DFT results

Formula & Symmetry & System & Theory & Remark & Result \\
\hline
ordered Hf$_{0.5}$Zr$_{0.5}$O$_{2}$ & #7 & nearest-neighbor $\mathrm{Y_{Zr}}$–$\mathrm{Al_{Zr}}$ pair, polar orthorhombic phase, Hf and Zr in alternate (001) planes, charge 0, atom: Y with 7 O at 2.19 to 2.37 Å, part of the defect & r2SCAN ΔSCF & such values missed their lab check, which had only other elements & Y 3d BE shift referenced to the yttrium-on-hafnium defect with charge -1 0.33 eV; initial-state term of ΔE$_{B}$(Y 3d) (reference: Y on the Hf site, defect charge -1) 0.31 eV; final-state contribution to the Y 3d core-level shift relative to Y on the Hf site in charge state -1 0.02 eV \\
C-type Y$_{2}$O$_{3}$ & - & nearest-neighbor $\mathrm{V_{Y}}$–$\mathrm{N_{O}}$ pair, charge +2, on the Y site with 6 O at 2.25 to 2.33 Å, atom: Y with 5 O at 2.17 to 2.28 Å, 2.4 Å from the defect & HSE06 ΔSCF on r2SCAN geometries & such values missed their lab check, which had only other elements & yttrium 3d core-electron binding energy minus its value at the same site in the defect-free lattice 0.83 eV; ΔE$_{B}$(Y 3d) relative to the perfect-crystal Y site average 0.80 eV \\